HSE06 ΔSCF on r²SCAN+rVV10 geometries predicts that a surface C atom (bonded to 3 H, and to F of the adsorbate; 0.8 Å above the adsorbate-free surface's top heavy atom) beside reacted F2 (split into CH3F (with CH3 from the slab, with no bond to the surface) and F (on Si)) on SiO2(101) (α-cristobalite, 4.9 Si–CH3 nm⁻²) (at a coverage of 0.61/nm²) (remark: its lab check passed, but had no case like this; other products may be lower) has a C 1s core-electron binding energy (CEBE) from the adsorbate-free substrate's vacuum level on a scale anchored to one measured line of 292.01 eV.